Calculated properties

crystal & space group & system & method & specific surface energy [J/m^2] \\
\hline
AgCu$_3$O$_2$(0001) slab & R$\bar{3}$m, #166 & O-terminated, with AgCu$_3$ beneath & r2SCAN & 0.4 \\
GaRhF6 & R-3 & (01-12) surface, ending in F over 2 F & r2SCAN & 0.8 \\
orthorhombic SnSe(011) slab & Pnma, #62 & Sn-terminated, with Se beneath & r2SCAN+rVV10 & 0.4 \\
NiPt$_3$(10$\bar{1}$0) slab & P6$_3$/mmc, #194 & NiPt-terminated, with 2 Pt beneath & r2SCAN & 1.7 \\